We ran HSE06+D3 on BrClO4 (P2_1, no. 4) and found that its calculated band gap is 3.92 eV.

We ran HSE06 on Cs3AgTe2 (R-3c, no. 167) and found that its calculated least direct gap is 2.65 eV.

We ran r2SCAN linear response on KCoO2 (I-42d, no. 122) (transition: Néel) and found that its mean-field Néel temperature by linear response is 1213 K, its Curie-Weiss temperature by linear response is -1137 K, its magnon bandwidth by linear response is 189 meV and its magnon speed by linear response is 56.8 km/s.

We ran r²SCAN on Ag2MnGeS4 (I-4, no. 82) and found that its volume is 22.1 Å³/atom.

We ran r2SCAN+U on Sr4Mn4O11 (Amm2, no. 38) and found that its net magnetic moment is 0.00 μB/atom.

When BiSbTe3 (R3m) is calculated with rev-vdW-DF2, the density is 6.93 g/cm³ and the energy above competing phases is 7 meV/atom.

When Sr2HgS3 (Cmcm, no. 63) is calculated with r²SCAN, the volume is 27.6 Å³/atom.

When GdPdAl3 (I4mm, no. 107) is calculated with r²SCAN, the largest atomic moment is 7.16 μB, the magnetisation is 0.00 T, the size of the spin polarisation at Fermi level is 0.0 % and the lead of parallel spins over the best other order is -8 meV per magnetic atom.

We ran r²SCAN on Gd2Au3Bi3 (Imm2, no. 44) and found that its largest atomic moment is 7.06 μB, its magnetisation is 0.00 T, its size of the spin polarisation at Fermi level is 0.0 % and its lead of parallel spins over the best other order is -7 meV per magnetic atom.

When PtSiS (Pca21) is calculated with r2SCAN+rVV10, the density is 8.72 g/cm³, the energy above competing phases is -85 meV/atom and the cohesive energy is 5.51 eV/atom.

We ran r2SCANh on TlNbO3 (P4mm, no. 99) and found that its calculated least direct gap is 3.62 eV, its density is 7.13 g/cm³ and its energy above competing phases is 43 meV/atom.

We ran r²SCAN on LuPt3O4 (Pm-3n, no. 223) (non-spin-polarized) and found that its volume is 12.5 Å³/atom.